Simulation summary

compound & system & method & remark & core-level N 1s binding-energy shift (relative to N bonded to 2 C and Zr in gaseous ZrCp(NMe2)3) [eV] \\
\hline
clean (0001) face of Al$_{2}$O$_{3}$ in the alpha phase & N atom (in C6H18N3Zr; bonded to 2 C and Zr) of reacted ZrCp(NMe2)3 (split into C6H18N3Zr (on Al and O) and C5H5 (on Al)), coverage 0.73 per nm² & PBEsol ΔSCF on r2SCAN+rVV10 geometries & not checked against measurements; other products may be lower & 0.02 \\